Simulation summary

1. (110)-oriented ordered In₀.₇₅Al₀.₂₅Bi surface in P4̄3m, #215: DFT (r2SCAN) surface energy 0.35 J/m2
2. gallium sulfide (GaS) in R3m, #160: a calculation of effective masses (r²SCAN on HSE06+D3's structure, without spin-orbit coupling) distance from the electrons' edge to the other spin's 0.00 eV, electrons' distance to the next band at their edge 0.88 eV, holes' least distance to the next band, among the states near their edge 1.56 eV, hole mass in the lightest direction 0.19 mₑ, hole mass in the heaviest direction 1.95 mₑ, distance from the holes' edge to the other spin's 0.00 eV
3. ScInTe2 in R-3m: DFT (r2SCAN) shear modulus 23 GPa, Young's modulus 56 GPa
4. copper tin antimonide (CuSn₂Sb₃) in Cc, #9, (021) surface plane: r²SCAN+rVV10 surface energy 0.67 J/m2